Calculated properties

O4WZn2 in C2/c, #15 was studied in r2SCAN+U, of the electrons alone, at long wavelengths, where its birefringence equals 0.266 and its refr. index equals 2.516.
Within HSE06, of the electrons alone, at long wavelengths, LaB3O6 in C2/c is found to have a birefringence of 0.098 and a refr. index of 1.739. Measurements on it find a refractive index of 1.769 (monoclinic, single crystal, at 589 nm, middle principal value).